DFT results

r²SCAN gives a substitutional carbon impurity at the oxygen site neighboring a substitutional carbon impurity at the oxygen site in o-hafnium oxide (Pca21, #29) (charge +4, at a 4-fold site of O, C1 symmetry, local vibrational mode: the 2nd highest of 4) a mode kinetic energy fraction on one of the two defect C atoms of 0.73, a fraction of the mode's kinetic energy on an O atom 1.37 Å from the defect's C (larger fraction of 2 such atoms) of 0.12, a KE(O)/KE(mode) for O at 1.37 Å from defect C (lower ratio of 2 such atoms) of 0.10 and a fraction of the mode's kinetic energy on the other of the two defect C atoms of 0.03.

r²SCAN gives As on N's site next to interstitial Be in wurtzite GaN (P63mc) (charge +2, Cs symmetry, local vibrational mode: the highest of 7) (remark: may lie within the host's longitudinal optical band) a fractional contribution of the defect's beryllium atom to the kinetic energy of the mode of 0.48, a fraction of the mode's kinetic energy on an N atom 1.71 Å from the defect's Be (largest fraction among 3 such atoms) of 0.07, a kinetic energy distribution (KED) fraction for the 2nd most contributing of 3 N atoms located 1.71 Å from the defect Be of 0.07, a fraction of the mode's kinetic energy on an N atom 1.71 Å from the defect's Be (3rd largest fraction among 3 such atoms) of 0.03 and an angle between the c axis and the displacement of the defect Be atom of 81 °.

r²SCAN gives O on As's site next to interstitial H in zinc-blende GaAs (F-43m) (charge 0, C3v symmetry, local vibrational mode: the 4th highest of 4) (remark: the cell may be too small; may lie within the host's longitudinal optical band) a fractional contribution of the defect's oxygen atom to the kinetic energy of the mode of 0.60, a greater of the fractional contributions to the mode kinetic energy from the 2 Ga neighbours 2.00 Å away from the O of the defect of 0.02, a fraction of the mode's kinetic energy on a Ga atom 2.00 Å from the defect's O atom (smaller fraction of 2 such atoms) of 0.02 and an angle between ⟨111⟩ and the displacement of the defect O atom of 0 °.